Task: estimate the r2SCAN on HSE06 geometries result for the N_{O}-N_{O} complex in theta-alumina (charge +1, spin 1/2, on the O site with 3 Al at a mean 1.79 Å and the O site with 3 Al at a mean 1.79 Å, about C2h symmetry, nucleus: O with 4 Al at 1.76 to 2.00 Å, 2.61 Å from the atom with the most spin, mean of 4 alike) (remark: this charge is never the stable one).
Answer: oxygen-17 quadrupole coupling constant (QCC) 1.26 MHz and Voronoi atomic spin population ρ 0.002 electrons

Task: estimate the r2SCAN on HSE06 geometries result for the In_{Hf}-Li_{i} complex in monoclinic hafnium oxide in P21/c, monoclinic (charge +1, spin 1/2, about C1 symmetry, nucleus: O with 2 Hf at 2.07 to 2.11 Å, 1 In at 2.28 Å and 1 O at 2.33 Å, 2.33 Å from the atom with the most spin).
Answer: oxygen-17 quadrupole coupling constant (QCC) -7.57 MHz and Voronoi atomic spin population ρ 0.398 electrons